We ran r²SCAN on Pt2 Te1 in P6<sub>3</sub>/mmc (uniaxial [1-100] strain of +4.5%) and found that its frequency of the lowest Γ-point optical mode (negative values denote imaginary frequencies) is 45.39 cm⁻¹.
We ran PET-OMAD-S (machine-learned potential) on Ir1 Mo6 Pt1 in Pm-3 and found that its frequency of the lowest Γ-point optical mode (negative values denote imaginary frequencies) is 88.00 cm⁻¹.